{"compound": "CaInP", "space_group": "P3m1", "method": "HSE", "computed minimum vertical gap between the valence and conduction bands [eV]": 1.57, "computed fundamental gap including spin–orbit effects [eV]": 0.82}